When an unsupported (201) nanosheet comprising 8 cationic layers of antipolar Pbca-HfO<sub>2</sub> (H<sub>2</sub>O adsorbed on both surfaces at 6 per 74 Å² each, indexed to lattice parameters 10.0, 5.2 and 5.0 Å) is calculated with r2SCAN+rVV10 (remark: not checked against measurements), the average bond length in cation layer 1 from the surface (averaged over both surfaces) is 2.106 Å, the average bond length in cation layer 2 from the surface (averaged over both surfaces) is 2.133 Å, the average bond length in cation layer 3 from the surface (averaged over both surfaces) is 2.132 Å and the average bond length in cation layer 4 from the surface (averaged over both surfaces) is 2.133 Å.
When a (100)-cut slab of alpha-PbO<sub>2</sub>-type TiO<sub>2</sub> (Pbcn) with 6 cationic layers and vacuum on both sides (H<sub>2</sub>O adsorbed on both surfaces at 3 per 27 Å² each, indexed to lattice parameters 4.5, 5.5 and 4.9 Å) is calculated with r2SCAN+rVV10 (remark: not checked against measurements), the average bond length in cation layer 1 from the surface (averaged over both surfaces) is 1.934 Å, the average bond length in cation layer 2 from the surface (averaged over both surfaces) is 1.939 Å and the average bond length in cation layer 3 from the surface (averaged over both surfaces) is 1.941 Å.
When a slab model of the tetragonal Hf<sub>0.5</sub>Zr<sub>0.5</sub>O<sub>2</sub> (001) surface (P42/nmc, free-standing, 6 cation layers) (uncapped, strained +1.5% along both in-plane axes, Hf and Zr each occupying every other cation plane, face indexed on a 3.6 × 3.6 × 5.2 Å lattice) is calculated with r2SCAN+rVV10 (remark: not checked against measurements; it may have no barrier to the lower form; only metastable), the average bond length in cation layer 1 from the surface (averaged over both surfaces) is 2.043 Å, the average bond length in cation layer 2 from the surface (averaged over both surfaces) is 2.106 Å and the average bond length in cation layer 3 from the surface (averaged over both surfaces) is 2.132 Å.
When a free-standing (211) film of 5 cation layers cut from antipolar orthorhombic (Pbca) ZrO2 (indexed on a 10.1 × 5.3 × 5.1 Å cell, at -3% biaxial strain, bare) is calculated with r2SCAN+rVV10 (remark: not checked against measurements), the average bond length in cation layer 1 from the surface (averaged over both surfaces) is 2.107 Å, the average bond length in cation layer 2 from the surface (averaged over both surfaces) is 2.134 Å and the average bond length in cation layer 3 from the surface (averaged over both surfaces) is 2.126 Å.
When a (100)-cut slab of alpha-PbO<sub>2</sub>-type SnO<sub>2</sub> (Pbcn) with 3 cationic layers and vacuum on both sides (hkl relative to a 4.7 Å × 5.7 Å × 5.2 Å cell, unpassivated) is calculated with r2SCAN+rVV10 (remark: not checked against measurements), the average bond length in cation layer 1 from the surface (averaged over both surfaces) is 2.022 Å and the average bond length in cation layer 2 from the surface (averaged over both surfaces) is 2.057 Å.
When an unsupported 12-cation-layer slab model of the (10-10) surface of α-Al<sub>2</sub>O<sub>3</sub> (corundum, R-3c) (indexed with a = 4.8 Å, b = 4.8 Å, c = 13.0 Å, 2 × (O → 2 F) per 62 Å² surface cell on each side) is calculated with r2SCAN+rVV10 (remark: not checked against measurements), the average bond length in cation layer 1 from the surface (averaged over both surfaces) is 1.822 Å, the average bond length in cation layer 2 from the surface (averaged over both surfaces) is 1.877 Å, the average bond length in cation layer 3 from the surface (averaged over both surfaces) is 1.888 Å, the average bond length in cation layer 4 from the surface (averaged over both surfaces) is 1.900 Å, the average bond length in cation layer 5 from the surface (averaged over both surfaces) is 1.899 Å and the average bond length in cation layer 6 from the surface (averaged over both surfaces) is 1.898 Å.